Computed values

crystal & system & theory & remark & result \\
\hline
amorphous Si$_3$N$_4$, surface groups: 4.3 NH$_2$/nm² + 4.3 NH/nm² & reaction Mo(MeCp)(CO)2(NO) → Mo(MeCp)(CO)(NO)* + CO (Mo(MeCp)(CO)2(NO) = dicarbonyl(methylcyclopentadienyl)(nitrosyl)molybdenum) at a full inhibitor layer of acetylacetone (enol) (bound by Hacac + NH2* → C5H7O2* + NH3; 3.4 per nm²), less one molecule per cell,, 1.16 nm² supercell, gas pressure 10 Pa & transition-state theory on HSE06-D3(BJ)//r2SCAN+rVV10 & not checked against measurements; an unconfirmed saddle; its edge-sharing tetrahedra may be unusually reactive; one patch of a glass that a learned potential made; the slab has a lower form; with estimated vibrations & log k (base 10, k in s⁻¹) for the surface reaction from the adsorbed state at 250 °C -12.6 \\
bare (0001) face of ruthenium & reaction Hf(NMe2)4 → Hf(NMe2)3* + NMe2* (Hf(NMe2)4 = tetrakis(dimethylamido)hafnium) at a full inhibitor layer of thiophene (bound by thiophene → C4H4S*; 2.5 per nm²), 1.57 nm² supercell, gas pressure 10 Pa & transition-state theory on rev-vdW-DF2//r2SCAN+rVV10 & not checked against measurements; from a constrained structure, not a true saddle; with estimated vibrations & log k (base 10, k in s⁻¹) for the surface reaction from the adsorbed state at 250 °C -13.4 \\
hydroxylated monoclinic ZrO$_2$ ($\bar{1}$11) surface with a bridging OH density of 4.5 nm⁻² & reaction O-H* + HfCpCl3 → O-Hf(C5H5)Cl2* + HCl (HfCpCl3 = trichloro(cyclopentadienyl)hafnium), 1.33 nm² supercell, gas pressure 10 Pa & transition-state theory on rev-vdW-DF2//r2SCAN+rVV10 & this method missed its lab check on sticking probabilities; a higher saddle may lie on the way; an unconfirmed saddle; an upper limit; includes a rearrangement of the surface; with estimated vibrations & log k (base 10, k in s⁻¹) for the surface reaction from the adsorbed state at 250 °C -1.1 \\
bare (111) face of platinum & reaction MoCl5 → MoCl4* + Cl* at a full inhibitor layer of acetylacetone (enol) (bound by Hacac → C5H7O2* + ½ H2; 2.4 per nm²), 1.67 nm² supercell, gas pressure 10 Pa & transition-state theory on rev-vdW-DF2//r2SCAN+rVV10 & not checked against measurements; a higher saddle may lie on the way; a surface atom is drawn up, over an unknown barrier; an unconfirmed saddle; the inhibitors move aside, over an unknown barrier; with estimated vibrations & log k (base 10, k in s⁻¹) for the surface reaction from the adsorbed state at 400 °C -2.2 \\
bare (110) face of tungsten & reaction [C5H7O2]* + Hf(NEtMe)4 → NEtMe* + [C5H7O2]Hf(NEtMe)3* (Hf(NEtMe)4 = tetrakis(ethylmethylamido)hafnium) at a full inhibitor layer of acetylacetone (enol) (bound by Hacac → C5H7O2* + ½ H2; 2.7 per nm²), 1.48 nm² supercell, gas pressure 10 Pa & transition-state theory on optB88-vdW//r2SCAN+rVV10 & not checked against measurements; from a constrained structure, not a true saddle; with estimated vibrations & log k (base 10, k in s⁻¹) for the surface reaction from the adsorbed state at 250 °C -38.4 \\
amorphous SiO2 with 4.1 OH per nm² & reaction [C4H7O2]* + HfCp(NMe2)3 → NMe2* + [C4H7O2]Hf(C5H5)(NMe2)2 (HfCp(NMe2)3 = (cyclopentadienyl)tris(dimethylamido)hafnium) at a full inhibitor layer of butanoic acid (bound by nPrCOOH + OH* → C4H7O2* + H2O; 3.4 per nm²), less one molecule per cell,, 1.45 nm² cell, gas at 10 Pa & transition-state theory on ωB97M-V//r2SCAN+rVV10 & not checked against measurements; a higher saddle may lie on the way; an unconfirmed saddle; one patch of a glass that a learned potential made; the slab has a lower form; with estimated vibrations & log k (base 10, k in s⁻¹) for the surface reaction from the adsorbed state at 250 °C -5.9 \\
amorphous Al2O3 with 7.2 OH per nm² & reaction TiCl4 → TiCl3* + Cl*, 1.11 nm² cell, gas at 10 Pa & transition-state theory on optB88-vdW//r2SCAN+rVV10 & r2SCAN+rVV10 missed its lab check on sticking probabilities; an unconfirmed saddle; one patch of a glass that a learned potential made; other bonds change too; the saddle may be that of another motion; the slab has a lower form; with estimated vibrations & log k (base 10, k in s⁻¹) for the surface reaction from the adsorbed state at 250 °C 8.5 \\
amorphous TiO$_2$ with 4.1×10¹⁴ OH/cm² & reaction O-H* + Ru(tmm)(CO)3 → O-Ru(CO)3(tmm·H)* (Ru(tmm)(CO)3 = tricarbonyl(trimethylenemethane)ruthenium) at a full inhibitor layer of butylphosphonic acid (bound by BuPO3H2 + OH* → PC4H10O3* + H2O; 3.4 per nm²), 1.46 nm² supercell, gas pressure 10 Pa & transition-state theory on ωB97M-V//r2SCAN+rVV10 & not checked against measurements; from a constrained structure, not a true saddle; one patch of a glass that a learned potential made; with estimated vibrations & log k (base 10, k in s⁻¹) for the surface reaction from the adsorbed state at 250 °C -46.8 \\